First-principles data

r2SCAN+rVV10//rev-vdW-DF2 gives the reaction CH2C(C)C(CH2)O* → CH2CO* + CH2CC* on Ru(10-11) (remark: the same calculation in rev-vdW-DF2 missed its lab check) an activation energy from the adsorbed reactant of 0.72 eV.